Task: estimate the PBEsol on r2SCAN+rVV10 geometries result for a suspended 6-cation-layer-thick TiO2 membrane cut parallel to the (101) plane of anatase (I41/amd) (2×1 cell, bare, 1 Zn on Ti sites and 1 O vacancy per 39 Å² cell, dopants in the outermost cation layer) (remark: not checked against measurements).
Answer: solution energy (taking up wurtzite ZnO and giving off rutile TiO2) 0.759 eV per Zn and doping-induced change in the vacuum level difference (dopant-side surface minus opposite surface) -0.15 eV

Task: estimate the r2SCAN+rVV10 result for sodium- and indium-codoped wurtzite ZnO, with 16.7% and 16.7% of cation sites occupied, respectively (fully relaxed, single Zn32Na8In8O48 SQS).
Answer: mean Bader charge on Zn atoms 1.28 e, mean Bader charge on Na atoms 0.85 e, mean Bader charge on In atoms 1.83 e and mean Bader charge on O atoms -1.30 e